Simulation summary

[HSE06 on r²SCAN geometries] am-Ga2O3, O atom (bonded to 3 Ga; 3.24 Å from the defect) at interstitial H (charge -1; as H on metal; nearest metals Ga at 1.6 Å, Ga at 2.3 Å, Ga at 2.6 Å, Ga at 2.7 Å and Ga at 3.1 Å) (remark: such values missed their lab check; a learned potential made the glass; usually not the lowest form at this charge; includes a lasting rearrangement of the glass): NQCC C_Q for ¹⁷O = 6.73 MHz
[r2SCAN] amorphous InGaZnO4 cooled from the melt at 270 K/ps, O atom (bonded to 1 In, 1 Ga and 2 Zn; 2.71 Å from the defect) at an O vacancy (charge 0; the missing O was bonded to 1 In, 1 Ga and 2 Zn; nearest metals Ga at 1.7 Å, In at 1.8 Å, Zn at 2.5 Å, Zn at 2.6 Å and Ga at 3.4 Å) (remark: such values missed their lab check; a learned potential made the glass; the sign means little, as η is near 1): NQCC C_Q for ¹⁷O = 2.27 MHz, quadrupolar asymmetry parameter η_Q = 0.91
[HSE06 on r²SCAN geometries] amorphous indium gallium zinc oxide with an atomic ratio of In:Ga:Zn = 4:2:3, O atom (bonded to 1 In, 1 Ga and 1 Zn; 3.94 Å from the defect) at interstitial H (charge +1; as a hydroxyl; nearest metals Zn at 2.3 Å, Zn at 2.4 Å, In at 2.7 Å, In at 2.8 Å and Ga at 2.9 Å) (remark: such values missed their lab check; a learned potential made the glass; the structure isn't a minimum in HSE06; includes a lasting rearrangement of the glass): NQCC C_Q for ¹⁷O = 4.59 MHz
[r2SCAN] amorphous indium gallium zinc oxide with an atomic ratio of In:Ga:Zn = 1:2:1, O atom (bonded to 3 Ga; 3.52 Å from the defect) at an O vacancy holding one H (charge +1; as H on metal; the missing O was bonded to 1 In, 2 Ga and 1 Zn; nearest metals Ga at 1.8 Å, Ga at 2.1 Å, In at 2.2 Å, Zn at 2.4 Å and Zn at 3.6 Å) (remark: such values missed their lab check; a learned potential made the glass): NQCC C_Q for ¹⁷O = 5.72 MHz, quadrupolar asymmetry parameter η_Q = 0.43
[r2SCAN] amorphous indium gallium zinc oxide with an atomic ratio of In:Ga:Zn = 2:2:1, O atom (bonded to 2 In and 1 Zn; 2.57 Å from the defect) at interstitial H (charge -1; as H on metal; nearest metals Ga at 1.6 Å, In at 2.5 Å, Zn at 3.3 Å, Zn at 3.3 Å and In at 3.3 Å) (remark: such values missed their lab check; a learned potential made the glass; usually not the lowest form at this charge): NQCC C_Q for ¹⁷O = 6.25 MHz, quadrupolar asymmetry parameter η_Q = 0.50
[r2SCAN] a-InGaO (In:Ga = 1:1), O atom (bonded to 2 In and 1 Ga; 3.49 Å from the defect) at an O vacancy holding two H (charge +2; as one H on metal and a hydroxyl; the missing O was bonded to 1 In and 2 Ga; nearest metals In at 2.0 Å, Ga at 2.2 Å, Ga at 2.2 Å, Ga at 3.2 Å and In at 3.3 Å) (remark: such values missed their lab check; a learned potential made the glass; the structure isn't a minimum in HSE06): NQCC C_Q for ¹⁷O = 5.32 MHz, quadrupolar asymmetry parameter η_Q = 0.22
[r²SCAN with semicore states] a-InZnO (In:Zn = 1:1), O atom (bonded to 2 In and 2 Zn at 1.93 to 2.23 Å), non-defective cell, melt-quench realization 1 (remark: such values missed their lab check; a learned potential made the glass): NQCC C_Q for ¹⁷O = -1.15 MHz
[HSE06 on r²SCAN geometries] amorphous In-Zn oxide (In:Zn = 1:2), O atom (bonded to 1 In and 3 Zn; 3.19 Å from the defect) at an O vacancy holding one H (charge +1; as H on metal; the missing O was bonded to 2 In and 2 Zn; nearest metals Zn at 1.9 Å, In at 2.1 Å, In at 2.3 Å, Zn at 2.9 Å and Zn at 3.5 Å) (remark: such values missed their lab check; a learned potential made the glass): NQCC C_Q for ¹⁷O = 2.07 MHz
[HSE06 on r²SCAN geometries] amorphous In-Ga-Zn oxide (In:Ga:Zn = 3:1:2), O atom (bonded to 4 In; 3.24 Å from the defect) at an O vacancy holding two H (charge 0; as two H on metals; the missing O was bonded to 2 In, 1 Ga and 1 Zn; nearest metals In at 2.1 Å, In at 2.1 Å, Ga at 2.3 Å, Zn at 2.8 Å and Ga at 3.3 Å) (remark: such values missed their lab check; a learned potential made the glass; includes a lasting rearrangement of the glass): NQCC C_Q for ¹⁷O = 1.27 MHz
[LAK on r²SCAN geometries] am-In2O3, O atom (bonded to 4 In; 2.93 Å from the defect) at interstitial H (charge +1; as a hydroxyl; nearest metals In at 2.6 Å, In at 2.6 Å, In at 2.6 Å, In at 3.1 Å and In at 3.5 Å) (remark: such values missed their lab check; a learned potential made the glass; the sign means little, as η is near 1): NQCC C_Q for ¹⁷O = 1.54 MHz
[r2SCAN] a-GaZnO (Ga:Zn = 1:1), O atom (bonded to 1 Ga and 2 Zn; 3.78 Å from the defect) at an O vacancy (charge +2; the missing O was bonded to 1 Ga and 3 Zn; nearest metals Ga at 2.5 Å, Zn at 2.6 Å, Zn at 2.7 Å, Zn at 2.8 Å and Ga at 3.6 Å) (remark: such values missed their lab check; a learned potential made the glass; includes a lasting rearrangement of the glass): NQCC C_Q for ¹⁷O = 5.04 MHz, quadrupolar asymmetry parameter η_Q = 0.69
[HSE06 on r²SCAN geometries] amorphous In-Ga-Zn oxide (In:Ga:Zn = 3:1:1), O atom (bonded to 4 In; 3.76 Å from the defect) at an O vacancy (charge 0; the missing O was bonded to 3 In; nearest metals In at 1.7 Å, In at 2.0 Å, In at 2.6 Å, Zn at 3.3 Å and In at 3.6 Å) (remark: such values missed their lab check; a learned potential made the glass): NQCC C_Q for ¹⁷O = -2.66 MHz